First-principles data

Hf3WC4 (No. 12) by r²SCAN -> density of electronic states g(E) within roughly 0.4 eV on either side of the Fermi level 0.200 states/eV per atom